1. bare W(110) slab, reaction SiPh(OMe)3 → SiPh(OMe)2* + OMe* (SiPh(OMe)3 = trimethoxy(phenyl)silane), 10 Pa gas pressure, 1.13 nm² cell: transition-state theory on r2SCAN+rVV10 (remark: this method missed its lab check on sticking probabilities; crowded by its periodic images; the product can fall back, so it assumes a further step that takes 1 s) log10 of the net turnover frequency in s⁻¹ at 150 °C, neglecting competing reactions 2.8, log10 of the net turnover frequency in s⁻¹ at 250 °C, neglecting competing reactions 2.2, log10 of the net turnover frequency in s⁻¹ at 350 °C, neglecting competing reactions 1.8, log10 of the net turnover frequency in s⁻¹ at 450 °C, neglecting competing reactions 1.5
2. methyl-functionalized amorphous SiO₂ (model of SiOCH) with 2.8 Si-CH₃/nm² and 1.4 OH/nm², reaction O-H* + SiMe2(nBu)(NMe2) → O-SiMe2(nBu)* + HNMe2 (SiMe2(nBu)(NMe2) = butyl(dimethylamino)dimethylsilane), 10 Pa gas pressure, 1.45 nm² cell: transition-state theory on rev-vdW-DF2//r2SCAN+rVV10 (remark: this method missed its lab check on sticking probabilities; one patch of a glass that a learned potential made; the slab may have a lower form) log10 of the net turnover frequency in s⁻¹ at 150 °C, neglecting competing reactions -0.1, log10 of the net turnover frequency in s⁻¹ at 250 °C, neglecting competing reactions -0.8, log10 of the net turnover frequency in s⁻¹ at 350 °C, neglecting competing reactions -1.3, log10 of the net turnover frequency in s⁻¹ at 450 °C, neglecting competing reactions -1.6
3. amorphous Al2O3 with 7.2 OH per nm², reaction O-[C2H6ClSi]* + MoCl5 → O-MoCl4* + [C2H6ClSi]Cl at a full inhibitor layer of dichlorodimethylsilane (bound by SiMe2Cl2 + H* → SiC2H6Cl* + HCl; 3.6 per nm²), less one molecule per cell,, 1.11 nm² cell, gas at 10 Pa: transition-state theory on HSE06-D3(BJ)//r2SCAN+rVV10 (remark: not checked against measurements; an unconfirmed saddle; one patch of a glass that a learned potential made; the separated products may be too high; the slab has a lower form; with estimated vibrations) log10 of the net turnover frequency in s⁻¹ at 250 °C, neglecting competing reactions -8.0, log10 of the net turnover frequency in s⁻¹ at 400 °C, neglecting competing reactions -6.7, log10 of the net turnover frequency in s⁻¹ at 550 °C, neglecting competing reactions -5.9
4. wurtzite CoO(0001) with 5.7 bridging OH per nm² (a model of cobalt's native oxide), reaction [C4H9S]* + HfCl4 → Cl* + [C4H9S]HfCl3 at a full inhibitor layer of butanethiol (bound by BuSH + OH* → C4H9S* + H2O; 5.7 per nm²), 1.40 nm² cell, gas at 10 Pa: transition-state theory on rev-vdW-DF2//r2SCAN+rVV10 (remark: not checked against measurements; from a constrained structure, not a true saddle; the final products' energy is unknown; this method nearly closes the oxide's gap; with estimated vibrations) log10 of the net turnover frequency in s⁻¹ at 150 °C, neglecting competing reactions -38.9, log10 of the net turnover frequency in s⁻¹ at 250 °C, neglecting competing reactions -31.7, log10 of the net turnover frequency in s⁻¹ at 350 °C, neglecting competing reactions -26.7
5. TiN(111) with a full monolayer of O at the next-layer N lattice sites and 1/3 ML H bonded to O, reaction O-H* + MoOCl4 → O-MoOCl3* + HCl, 10 Pa gas pressure, 0.93 nm² cell: transition-state theory on r2SCAN+rVV10 (remark: this method missed its lab check on sticking probabilities; a lower path may exist; includes a rearrangement of the surface; with estimated vibrations) log10 of the net turnover frequency in s⁻¹ at 150 °C, neglecting competing reactions 4.2, log10 of the net turnover frequency in s⁻¹ at 250 °C, neglecting competing reactions 4.2, log10 of the net turnover frequency in s⁻¹ at 350 °C, neglecting competing reactions 4.1, log10 of the net turnover frequency in s⁻¹ at 450 °C, neglecting competing reactions 4.1
6. a-HfO₂ with a surface OH coverage of 6.7 per nm², reaction O-H* + HfCl4 → O-HfCl3* + HCl at a full inhibitor layer of hexanethiol (bound by HexSH + OH* → C6H13S* + H2O; 4.2 per nm²), less one molecule per cell,, 10 Pa gas pressure, 1.19 nm² cell: transition-state theory on rev-vdW-DF2//r2SCAN+rVV10 (remark: not checked against measurements; a higher saddle may lie on the way; an unconfirmed saddle; one patch of a glass that a learned potential made; the separated products may be too high; with estimated vibrations) log10 of the net turnover frequency in s⁻¹ at 150 °C, neglecting competing reactions 4.1, log10 of the net turnover frequency in s⁻¹ at 250 °C, neglecting competing reactions 4.1, log10 of the net turnover frequency in s⁻¹ at 350 °C, neglecting competing reactions 4.1
7. Cu₂O(100) with 5.6 bridging OH/nm² (model of native copper oxide), reaction C4H9S* + H2 → BuSH + H* at a full inhibitor layer of butanethiol (bound by BuSH + OH* → C4H9S* + H2O; 5.6 per nm²), 10 Pa gas pressure, 1.43 nm² cell: transition-state theory on ωB97M-V//r2SCAN+rVV10 (remark: r2SCAN+rVV10 missed its lab check on layers' densities and losses; a higher saddle may lie on the way) log10 of the net turnover frequency in s⁻¹ at 150 °C, neglecting competing reactions -21.9, log10 of the net turnover frequency in s⁻¹ at 250 °C, neglecting competing reactions -17.1, log10 of the net turnover frequency in s⁻¹ at 350 °C, neglecting competing reactions -13.8, log10 of the net turnover frequency in s⁻¹ at 450 °C, neglecting competing reactions -11.5
8. bare Ru(0001) slab, reaction [C3H7O]* + HfCp(NMe2)3 → NMe2* + [C3H7O]Hf(C5H5)(NMe2)2 (HfCp(NMe2)3 = (cyclopentadienyl)tris(dimethylamido)hafnium) at a full inhibitor layer of isopropanol (bound by iPrOH → C3H7O* + ½ H2; 3.8 per nm²), 10 Pa gas pressure, 1.57 nm² cell: transition-state theory on rev-vdW-DF2//r2SCAN+rVV10 (remark: not checked against measurements; an unconfirmed saddle; the separated products may be too high; with estimated vibrations) log10 of the net turnover frequency in s⁻¹ at 150 °C, neglecting competing reactions -21.1, log10 of the net turnover frequency in s⁻¹ at 250 °C, neglecting competing reactions -18.4, log10 of the net turnover frequency in s⁻¹ at 350 °C, neglecting competing reactions -16.6
9. amorphous Si₃N₄, surface groups: 4.3 NH₂/nm² + 4.3 NH/nm², reaction benzaldehyde → C7H6O* (in which the surface's Si-N bond parts), 10 Pa gas pressure, 1.16 nm² cell: transition-state theory on r2SCAN+rVV10 (remark: this method missed its lab check on sticking probabilities; its edge-sharing tetrahedra may be unusually reactive; one patch of a glass that a learned potential made; the product can fall back, so it assumes a further step that takes 1 s; the slab has a lower form) log10 of the net turnover frequency in s⁻¹ at 150 °C, neglecting competing reactions -7.1, log10 of the net turnover frequency in s⁻¹ at 250 °C, neglecting competing reactions -6.1, log10 of the net turnover frequency in s⁻¹ at 350 °C, neglecting competing reactions -5.7, log10 of the net turnover frequency in s⁻¹ at 450 °C, neglecting competing reactions -6.8
10. bare Co(0001), reaction AlMe2(OiPr) → AlMe(OiPr)* + Me* (AlMe2(OiPr) = isopropoxodimethylaluminium), 0.84 nm² cell, gas at 10 Pa: transition-state theory on rev-vdW-DF2//r2SCAN+rVV10 (remark: this method missed its lab check on sticking probabilities; no saddle was found; the product can fall back, so it assumes a further step that takes 1 s) log10 of the net turnover frequency in s⁻¹ at 150 °C, neglecting competing reactions 4.4, log10 of the net turnover frequency in s⁻¹ at 250 °C, neglecting competing reactions 3.2, log10 of the net turnover frequency in s⁻¹ at 350 °C, neglecting competing reactions 0.3, log10 of the net turnover frequency in s⁻¹ at 450 °C, neglecting competing reactions -1.8
11. hydroxylated monoclinic ZrO2(-111), with 4.5 bridging OH per nm², reaction Hf(NMe2)4 → Hf(NMe2)3* + NMe2* (Hf(NMe2)4 = tetrakis(dimethylamido)hafnium), 1.33 nm² cell, gas at 10 Pa: transition-state theory on r2SCAN+rVV10 (remark: this method missed its lab check on sticking probabilities; includes a rearrangement of the surface; the product can fall back, so it assumes a further step that takes 1 s; with estimated vibrations) log10 of the net turnover frequency in s⁻¹ at 150 °C, neglecting competing reactions -4.9, log10 of the net turnover frequency in s⁻¹ at 250 °C, neglecting competing reactions -3.9, log10 of the net turnover frequency in s⁻¹ at 350 °C, neglecting competing reactions -3.3, log10 of the net turnover frequency in s⁻¹ at 450 °C, neglecting competing reactions -4.2